First-principles data

HfS8SnV2 (No. 10), at the lattice parameters of SnHfNb2S8
functional: rVV10
net moment: 0.14 μB/atom